Computed values

| formula | theory | remark | result |
|---|---|---|---|
| amorphous Co67B28C5 | r2SCAN meta-GGA | a learned potential made the glass | mass per unit volume 7.943 g/cm³; mean coordination number ⟨r⟩ 11.6; bond length averaged over all bonds 2.329 angstrom; formation energy E_f 0.0397 eV atom⁻¹ |
| amorphous Al₂₀Si₁₁.₅Hf₉.₄O₃₃.₇N₂₅.₄ | r²SCAN+rVV10 | a learned potential made the glass | mass per unit volume 4.957 g/cm³; Young's modulus of elasticity 170 GPa; average cation coordination 4.63; bond length averaged over all bonds 1.902 angstrom; formation energy E_f -2.39 eV atom⁻¹ |
| amorphous Ni44Co34B22 | r2SCAN meta-GGA | a learned potential made the glass | mass per unit volume 8.293 g/cm³; mean coordination number ⟨r⟩ 11.9; bond length averaged over all bonds 2.384 angstrom; formation energy E_f -0.00131 eV atom⁻¹ |
| amorphous germanium-silicon-selenium-sulfur (30 at.% Ge, 10 at.% Si, 22.8 at.% Se and 37.2 at.% S) | a learned potential | - | density (d) 3.285 g/cm³; number density 36.28 atoms/nm³; average coordination 2.767 |